SnBa4H10 in I4/m, tetragonal was studied in PBEsol, where its heat of formation equals -0.28 eV per atom.
Within PBEsol, VCo2Si2 in I4/mmm, tetragonal is found to have a heat of formation of -0.40 eV per atom.
Within r2SCAN, CO2 in Pbcn, orthorhombic (remark: doubtful: it includes the strain energy of another functional's geometry) is found to have a heat of formation of -1.34 eV per atom.
Mo3Hf2N4 in P-3m1, trigonal was studied in RPA@r2SCAN, where its heat of formation equals -0.87 eV per atom.
TaNb3N4 in C2/m was studied in PBEsol, where its heat of formation equals -1.35 eV per atom.
Within r2SCAN, In2ZnSe4 in P-42m, tetragonal is found to have a heat of formation of -0.76 eV per atom.
Within LDA, Ca2ZrTiO6 in P4/mmm is found to have a heat of formation of -3.45 eV per atom.
Au3Sn in Fm-3m was studied in LDA, where its heat of formation equals -0.05 eV per atom.
PbInTe2 in P4/mmm, tetragonal was studied in r2SCAN, where its heat of formation equals -0.42 eV per atom.
SnSc4SbTe2 in P2/m, monoclinic was studied in PBEsol, where its heat of formation equals -1.03 eV per atom.
Within r2SCAN, CuNaS in Cmcm, orthorhombic (remark: doubtful: it includes the strain energy of another functional's geometry) is found to have a heat of formation of -0.81 eV per atom.
HfCdO3 in R-3, rhombohedral was studied in SevenNet-0 (machine-learned potential), where its heat of formation equals -2.56 eV per atom.